crystal; symmetry; case; theory; remark; result; observed
sulvanite-type NbCu3Te4; -; -; PBEsol; -; "power reflection coefficient at 589 nm 49.00 %; refractive index at 589 nm 3.378; imaginary part of the refractive index at 589 nm 2.707; refractive index at 193 nm 1.426; imaginary part of the refractive index at 193 nm 1.557"; -
MoTa2S4Se2; P-6m2; ε_biax = -3% in the (0001) plane; r²SCAN+rVV10; -; "power reflection coefficient at 589 nm 30.81 %; refractive index at 589 nm 3.428; imaginary part of the refractive index at 589 nm 0.459; refractive index at 193 nm 2.259; imaginary part of the refractive index at 193 nm 2.069"; -
Rh6NdGe4; P-6m2; -; LAK; -; "power reflection coefficient at 589 nm 52.67 %; refractive index at 589 nm 3.380; imaginary part of the refractive index at 589 nm 3.063; refractive index at 193 nm 1.768; imaginary part of the refractive index at 193 nm 1.978"; -
MgTiCdGa; Pmmm; -0.5% biaxial strain in the (010) plane; r²SCAN; -; "power reflection coefficient at 589 nm 48.33 %; refractive index at 589 nm 3.292; imaginary part of the refractive index at 589 nm 2.657; refractive index at 193 nm 0.739; imaginary part of the refractive index at 193 nm 2.557"; -
LaCu4In; Cmmm; -; PBEsol; -; "power reflection coefficient at 589 nm 57.31 %; refractive index at 589 nm 1.783; imaginary part of the refractive index at 589 nm 2.994; refractive index at 193 nm 0.946; imaginary part of the refractive index at 193 nm 1.848"; -
Co3Ta; R-3m; -; PBEsol; -; "power reflection coefficient at 589 nm 62.58 %; refractive index at 589 nm 5.336; imaginary part of the refractive index at 589 nm 4.109; refractive index at 193 nm 1.293; imaginary part of the refractive index at 193 nm 2.635"; -
HfTaSi2C4; P3m1; -; LAK; -; "power reflection coefficient at 589 nm 26.38 %; refractive index at 589 nm 2.668; imaginary part of the refractive index at 589 nm 1.020; refractive index at 193 nm 2.805; imaginary part of the refractive index at 193 nm 1.776"; -
Al6W2Ta; C222; -; r²SCAN+rVV10; -; "power reflection coefficient at 589 nm 49.37 %; refractive index at 589 nm 2.682; imaginary part of the refractive index at 589 nm 2.762; refractive index at 193 nm 2.267; imaginary part of the refractive index at 193 nm 3.164"; -
CuAgTeO4; I-4; -; r²SCAN; -; "power reflection coefficient at 589 nm 10.04 %; refractive index at 589 nm 1.737; refractive index at 193 nm 1.592; imaginary part of the refractive index at 193 nm 0.837"; -
CaNiF6; R-3; +3.6% biaxial strain in the (11-20) plane; r²SCAN; doubtful: two programs disagree under PBEsol; "power reflection coefficient at 589 nm 12.07 %; refractive index at 589 nm 2.064"; -
La2Ir3RhGe4; P-4m2; at 10 GPa; r²SCAN; -; "power reflection coefficient at 589 nm 52.18 %; refractive index at 589 nm 2.772; imaginary part of the refractive index at 589 nm 2.993; refractive index at 193 nm 2.095; imaginary part of the refractive index at 193 nm 1.774"; -
CuLaO3; R-3c; -; r²SCAN; -; "power reflection coefficient at 589 nm 43.42 %; refractive index at 589 nm 1.219; imaginary part of the refractive index at 589 nm 1.922; refractive index at 193 nm 1.964; imaginary part of the refractive index at 193 nm 1.051"; -
InCo2Ni2Pd; P3m1; -; PBEsol; -; "power reflection coefficient at 589 nm 63.00 %; refractive index at 589 nm 2.386; imaginary part of the refractive index at 589 nm 3.786; refractive index at 193 nm 1.405; imaginary part of the refractive index at 193 nm 1.784"; -
NiV7; I4/mmm; -; WC; -; "power reflection coefficient at 589 nm 62.48 %; refractive index at 589 nm 2.639; imaginary part of the refractive index at 589 nm 3.859; refractive index at 193 nm 0.790; imaginary part of the refractive index at 193 nm 2.122"; -
C2H3HgClN; P21/m; -; TASK; -; "power reflection coefficient at 589 nm 3.635 %; refractive index at 589 nm 1.464; imaginary part of the refractive index at 589 nm 0.073; refractive index at 193 nm 1.664; imaginary part of the refractive index at 193 nm 0.633"; -
PtSbS; P213; -; PBEsol; -; "power reflection coefficient at 589 nm 42.33 %; refractive index at 589 nm 3.622; imaginary part of the refractive index at 589 nm 1.939; refractive index at 193 nm 1.879; imaginary part of the refractive index at 193 nm 2.343"; -
GaIn2Te2S; P4mm; at p = 2 GPa; rev-vdW-DF2; -; "power reflection coefficient at 589 nm 40.21 %; refractive index at 589 nm 3.349; imaginary part of the refractive index at 589 nm 1.868; refractive index at 193 nm 0.891; imaginary part of the refractive index at 193 nm 2.062"; -
WC-type RuB; -; at p = 4.5 GPa; r²SCAN; -; "power reflection coefficient at 589 nm 42.98 %; refractive index at 589 nm 3.370; imaginary part of the refractive index at 589 nm 2.131; refractive index at 193 nm 2.419; imaginary part of the refractive index at 193 nm 2.085"; -
Cu6In2BiSb; P-6m2; -; PBEsol; -; "power reflection coefficient at 589 nm 73.15 %; refractive index at 589 nm 2.004; imaginary part of the refractive index at 589 nm 4.565; refractive index at 193 nm 0.753; imaginary part of the refractive index at 193 nm 2.023"; -
Cu3AsS4; Amm2; -; PBEsol; doubtful: it relaxed to a cell whose proportions differ from the given one's by over 8%; "power reflection coefficient at 589 nm 32.54 %; refractive index at 589 nm 2.265; imaginary part of the refractive index at 589 nm 1.664; refractive index at 193 nm 2.085; imaginary part of the refractive index at 193 nm 1.887"; Cu3AsS4 (enargite, Pmn21): refractive index 3.14 (greatest principal value)
ordered Sn0.25Ge0.75Se; Pmmm; -; PBEsol; -; "power reflection coefficient at 589 nm 72.69 %; refractive index at 589 nm 4.446; imaginary part of the refractive index at 589 nm 5.955; refractive index at 193 nm 1.273; imaginary part of the refractive index at 193 nm 1.582"; -
SnHgAg2S2Se2; Amm2; -; TM; doubtful: the cells may differ in a second way, such as a distortion that only some of them made, so their differences needn't come from the stated change; "power reflection coefficient at 589 nm 28.54 %; refractive index at 589 nm 3.063; imaginary part of the refractive index at 589 nm 0.797; refractive index at 193 nm 1.966; imaginary part of the refractive index at 193 nm 1.837"; -
3R graphite (C); -; +2% uniaxial strain parallel to [0001]; rev-vdW-DF2; -; "power reflection coefficient at 589 nm 27.76 %; refractive index at 589 nm 2.558; imaginary part of the refractive index at 589 nm 1.227; refractive index at 193 nm 0.945; imaginary part of the refractive index at 193 nm 0.415"; unstrained C (diamond, Fd-3m): refractive index 2.417 (average index)
PtNb; Pm-3m; -; r²SCAN+rVV10; -; "power reflection coefficient at 589 nm 70.58 %; refractive index at 589 nm 1.135; imaginary part of the refractive index at 589 nm 3.297; refractive index at 193 nm 1.705; imaginary part of the refractive index at 193 nm 2.558"; -